## SrZnO2 [P3121], at 300 K
r²SCAN results
cubic forces at classical thermal displacements percent of harmonic: 21
four phonon percent of heat carrying phonons scattering: 27
tunnelling percent of conductivity: 22

## In2Cu [Fm-3m]
r²SCAN results
highest phonon energy: 22 meV

## pyrite-type SiAs2 [Pa-3], holes
r2SCAN + SOC results
remark: The undoped crystal's own electrons and holes change the coefficient by 10 μV/K or more up to 10²¹ per cm³ at 300 K, up to 10²¹ at 600 K and up to 10²¹ at 900 K, and the second set's often at heavier doping and lower temperature too. Those values hang on the overlap, and on giving electrons and holes the same relaxation time. r2SCAN can close a real gap. HSE06 gives these bands no gap
Seebeck coefficient at 600 K (doping 1e+18 per cm³): 10 μV/K
Seebeck coefficient at 600 K (doping 1e+19 per cm³): 10 μV/K
Seebeck coefficient at 600 K (doping 1e+20 per cm³): 9 μV/K
Seebeck coefficient at 600 K (doping 1e+21 per cm³): 7 μV/K

## Bi2Ba5OSe [P4/mmm]
HSE06 + SOC results
undoped Seebeck coefficient (a, 300 K): 217 μV/K
undoped Seebeck coefficient (a, 600 K): 137 μV/K
undoped Seebeck coefficient (a, 900 K): 104 μV/K
undoped Seebeck coefficient (c, 300 K): -413 μV/K
undoped Seebeck coefficient (c, 600 K): -352 μV/K
undoped Seebeck coefficient (c, 900 K): -269 μV/K

## SnPdS [P213]
r²SCAN results
remark: signs depend on the cell's orientation
piezoelectric strain coefficient (d14): -1.4 pC/N

## BaH2SiP4O14 [P-1], at 300 K
r²SCAN results
median speed (heat carriers along the worst direction): 2.2 km/s
median lifetime (heat carriers along the worst direction): 7.0 ps

## CoLa2GeO6 [P21/c], 600 K
r2SCAN+U results
lattice thermal conductivity: 2.4 W/(m K)
isotopically pure lattice thermal conductivity: 2.4 W/(m K)
lattice thermal conductivity in 100 nm grains: 2.0 W/(m K)
lattice thermal diffusivity: 0.74 mm²/s
isochoric heat capacity: 3.25 MJ/(m³ K)
heat capacity weighted anharmonic linewidth percent of frequency: 6.3

## Ga4Mn [Im-3m], 600 K
r²SCAN results
cubic forces at classical thermal displacements percent of harmonic: 21
four phonon percent of heat carrying phonons scattering: 20
tunnelling percent of conductivity: 5